Simulation summary

Co4Ga [I4/m], under biaxial strain of -3.6% in the (001) plane, other dimensions fixed
functional: LDA
strain energy: 47.86 meV atom⁻¹
mean in-plane normal stress in the tension-positive convention: -22.51 GPa

TlRbLi2TeSe [Pm], under biaxial strain of +3% in the (001) plane, other dimensions fixed
functional: PET-OMat-S (machine-learned potential)
strain energy: 5.857 meV atom⁻¹
mean in-plane normal stress in the tension-positive convention: 0.978 GPa

CsSrH3 [Pm-3m], -1% strain applied along the [001] axis
functional: PBEsol
strain energy: 0.374 meV atom⁻¹
uniaxial stress (+ tensile, − compressive): -0.480 GPa

TiNi2Pt [P4/mmm], (001) in-plane biaxial strain of +1.5%
functional: EAM (force field)
remark: doubtful: it relaxed to a cell whose proportions differ from the given one's by over 8%
strain energy: 1.504 meV atom⁻¹
mean in-plane normal stress in the tension-positive convention: 1.154 GPa

Ca4RuO6 [R-3c], uniaxial [0001] strain of -2.4%, laterally clamped
functional: MACE-MPA-0 (machine-learned potential)
strain energy: 6.057 meV atom⁻¹
uniaxial stress (+ tensile, − compressive): -6.376 GPa

AuInGeSe2S2 [C2], -1.6% strain applied along the [100] axis
functional: PET-OMat-S (machine-learned potential)
strain energy: 1.372 meV atom⁻¹
uniaxial stress (+ tensile, − compressive): -1.115 GPa

C6HF5O [Cc], uniaxial [100] strain of -3%, laterally clamped
functional: r2SCAN+D3(BJ)-ATM
strain energy: 0.949 meV atom⁻¹
uniaxial stress (+ tensile, − compressive): -0.968 GPa

Al4SiO8 [C2/m], -3.6% biaxial strain in the (001) plane
functional: PET-OMat-S+D3(BJ) (machine-learned potential)
strain energy: 26.92 meV atom⁻¹
mean in-plane normal stress in the tension-positive convention: -11.17 GPa

Ge7Si [Cm], +2.25% strain applied along the [100] axis
functional: Tersoff (force field)
strain energy: 5.214 meV atom⁻¹
uniaxial stress (+ tensile, − compressive): 3.325 GPa

SbS [P-3m1], (0001) in-plane biaxial strain of +1%
functional: PBEsol+D3
remark: doubtful: it relaxed to a cell whose proportions differ from the given one's by over 8%
strain energy: 1.432 meV atom⁻¹
mean in-plane normal stress in the tension-positive convention: 0.916 GPa

TaMo2W3Al2 [C2], (001) in-plane biaxial strain of -0.5%
functional: EAM (force field)
strain energy: 1.244 meV atom⁻¹
mean in-plane normal stress in the tension-positive convention: -2.381 GPa

CrTi2HfN4 [Cmmm], -1% uniaxial strain along [010]
functional: PET-OMat-S (machine-learned potential)
strain energy: 1.443 meV atom⁻¹
uniaxial stress (+ tensile, − compressive): -4.696 GPa

C4Cl3CoO4Si [R3], +1.5% uniaxial strain along [11-20]
functional: CHGNet 0.3.0+D3(BJ) (machine-learned potential)
strain energy: -0.036 meV atom⁻¹
uniaxial stress (+ tensile, − compressive): 0.051 GPa

beta-BaCu2S2, uniaxial [110] strain of +1.5%, laterally clamped
functional: vdW-DF-cx
strain energy: 1.523 meV atom⁻¹
uniaxial stress (+ tensile, − compressive): 1.570 GPa

BaLi4Sb2 [R-3m], strained +4.5% in shear between [0001] and [11-20]
functional: PET-OMat-S+D3(BJ) (machine-learned potential)
strain energy: 2.630 meV atom⁻¹
τ: 0.793 GPa

TiSn3S7Se [R3m], -1% strain applied along the [0001] axis
functional: r²SCAN
strain energy: 0.691 meV atom⁻¹
uniaxial stress (+ tensile, − compressive): -0.874 GPa